Calculated properties

Compound	Symmetry	System	Method	Density of states within about 0.4 eV of the Fermi level [states/eV per atom]
Al5 Pd1 Rh4	No. 123	neutral Pd antisite on the Rh site (site 2 of 2), 40-atom cell	r2SCAN-L	0.342